First-principles data

We ran rev-vdW-DF2 on the dissociation of adsorbed SiBrN(CH$_{3}$)$_{2}$ into adsorbed SiN(CH$_{3}$)$_{2}$ and Br on Mo/Si-terminated tetragonal MoSi$_{2}$(110) (remark: the saddle has no imaginary mode on a rigid slab) and found that its Si-Br distance in the transition state (breaking bond) is 2.89 Å, its net Bader charge on the adsorbate in the transition state is -0.28 e and its zero-point correction to the forward barrier is -0.05 eV.